According to HSE06 hybrid DFT, K4Ba4Bi4HfSn3O24 (space group I4mm) has a calculated Eg of 0.77 eV.
According to DD-RSH-CAM with spin-orbit coupling, LiTlZn2O4 (space group Pmn21) has a calculated Eg of 2.92 eV.
At the r2SCAN meta-GGA level, LaTa5O14 (space group Pmma) shows a calculated Eg of 3.27 eV.
At the r2SCAN+rVV10 level, Ra3Pb6Te2Se7 (space group P-31m) shows a calculated Eg of 1.38 eV.
At the HSE06 hybrid DFT level, ZnAlSbTe (space group Pca21) shows a calculated Eg of 2.03 eV.
According to r2SCANh, Ca24IrSb7(BO3)8 (space group P-3m1) has a calculated Eg of 2.00 eV.
At the r2SCAN meta-GGA level, Co2OsGe2As4 (space group P21/c) shows a calculated Eg of 0.00 eV.
At the BEEF-vdW level, Nb3Ir5 (space group I4/mmm) shows a calculated Eg of 0.00 eV.